When TiIn2 (Cmmm) is calculated with r²SCAN, the average interband dielectric loss factor ε″ over the 800–2500 nm band is 32. We ran r²SCAN on Pd4Pt5Cu (P4/mmm) and found that its average interband dielectric loss factor ε″ over the 800–2500 nm band is 52. We ran r²SCAN on ThCu2Si2 (I4/mmm) and found that its average interband dielectric loss factor ε″ over the 800–2500 nm band is 28. We ran r²SCAN on Zr2Rh3Cu4 (C2/m) and found that its average interband dielectric loss factor ε″ over the 800–2500 nm band is 38.